harmonic transition-state theory on r2SCAN+rVV10//rev-vdW-DF2 gives the surface reaction SiHCl₃* → SiCl₃* + H* on silicon-terminated NbSi₂(10-12) precovered with 3.9 N(CH₃)₂/nm² (1.53 nm² cell) (remark: the same calculation in rev-vdW-DF2 missed its lab check on clean surfaces' barriers; the surface itself rearranges; the barrier may be too low, as DFT didn't follow the whole path; may be too fast, as any rise to the separated fragments isn't counted) a log10(kf/s⁻¹) at 200 °C of 2.4, a log10(kf/s⁻¹) at 300 °C of 4.2, a log10(kf/s⁻¹) at 400 °C of 5.4 and a log₁₀ of the reaction probability per gas-surface collision at 300 °C, without blocking by the layer of -8.4.
harmonic transition-state theory on r2SCAN+rVV10//rev-vdW-DF2 gives the reaction TiCpCl3* → TiCl3* + (Cp)* on Si-terminated C54-TiSi2(111) precovered with 7.3 CH3 per nm² (1.36 nm² cell) (remark: the same calculation in rev-vdW-DF2 missed its lab check on clean surfaces' barriers; the surface itself rearranges; the layer rearranges into a lower form than its reference; counts from the reactant's rearranged layer; the top may be too high, as its layer is in a higher form than the reactant's; may include a further rebuilding of the surface; only an estimate, as no saddle converged; may be too fast, as any rise to the separated fragments isn't counted) a log10(kf/s⁻¹) at 200 °C of -18.6, a log10(kf/s⁻¹) at 300 °C of -12.8 and a log10(kf/s⁻¹) at 400 °C of -8.6.
harmonic transition-state theory on RPBE//rev-vdW-DF2 gives the reaction Ru(C2H5)Cp(CO)2* → Ru(cyclo[CCHCHCHCH])(C2H5)(CO)2* + H* on Ru(10-15) precovered with 8.9 CO per nm² (1.69 nm² cell) (remark: the barrier may be far too high, as the path may not begin at the reactant's lowest pose; may be too fast, as any rise to the separated fragments isn't counted; the reactant is unbound in this method, so this means little) a log10(kf/s⁻¹) at 200 °C of 1.3, a log10(kf/s⁻¹) at 300 °C of 3.3 and a log10(kf/s⁻¹) at 400 °C of 4.7.
harmonic transition-state theory on rev-vdW-DF2 predicts that the forward step dmap* + HCOOH* → Hdmap* + HCOO* on copper(111) (Hdmap: 1-dimethylamino-2-propanol, dmap: 1-dimethylamino-2-propoxide) (remark: this method missed its lab check on barriers; no saddle, as the path falls straight to the products) has a lg(kf/s⁻¹) at 200 °C, site-normalised, unit coverages of 12.8, a lg(kf/s⁻¹) at 300 °C, site-normalised, unit coverages of 12.7, a lg(kf/s⁻¹) at 400 °C, site-normalised, unit coverages of 12.6 and a 300 °C reverse rate constant per site at unit coverages, log10(k/s⁻¹) of 11.6.
harmonic transition-state theory on RPBE//rev-vdW-DF2 predicts that the surface reaction CH₃CH₂I_ads → CH₂CH₂I_ads + H_ads on Rh(111) with 9.9 × 10¹⁴ cm⁻² of preadsorbed CO (1.01 nm² cell) (remark: the reactant is unbound in this method, so this means little) has a log10(kf/s⁻¹) at 200 °C of -7.6, a log10(kf/s⁻¹) at 300 °C of -4.2 and a log10(kf/s⁻¹) at 400 °C of -1.8.
harmonic transition-state theory on optB88-vdW//rev-vdW-DF2 predicts that the reaction SiH3N(CH3)2* → N(CH3)2* + SiH3* on Si-terminated tetragonal MoSi2(112) precovered with 3.6 (Cp) per nm² (1.65 nm² cell) (remark: the same calculation in rev-vdW-DF2 missed its lab check on clean surfaces' barriers; the layer rearranges into a higher form than its reference, and a lower one may exist; the search may have missed a lower arrangement of the layer; may be too fast, as any rise to the separated fragments isn't counted) has a log10(kf/s⁻¹) at 200 °C of -5.9, a log10(kf/s⁻¹) at 300 °C of -3.1, a log10(kf/s⁻¹) at 400 °C of -1.1 and a log₁₀ of the reaction probability per gas-surface collision at 300 °C, without blocking by the layer of -15.2.
harmonic transition-state theory on optB88-vdW//rev-vdW-DF2 gives HCOOH* → COOH* + H* on Mo(321) precovered with 10.8 F/nm² (1.11 nm² cell) (remark: the same calculation in rev-vdW-DF2 missed its lab check on clean surfaces' barriers) a log10(kf/s⁻¹) at 200 °C of 5.0, a log10(kf/s⁻¹) at 300 °C of 6.2 and a log10(kf/s⁻¹) at 400 °C of 7.1.
harmonic transition-state theory on r2SCAN+rVV10//rev-vdW-DF2 gives the reaction Mo((CH3)3CN)2(N(CH3)2)2* + H* → Mo((CH3)3CN)2(N(CH3)2)* + HN(CH3)2* on Si-terminated Mo5Si3(110) (remark: the same calculation in rev-vdW-DF2 missed its lab check on barriers; the saddle is only one stage's, and another may be higher; DFT didn't follow the whole path) a lg(kf/s⁻¹) at 200 °C, site-normalised, unit coverages of -3.9, a lg(kf/s⁻¹) at 300 °C, site-normalised, unit coverages of -0.9, a lg(kf/s⁻¹) at 400 °C, site-normalised, unit coverages of 1.3 and a 300 °C reverse rate constant per site at unit coverages, log10(k/s⁻¹) of -4.3.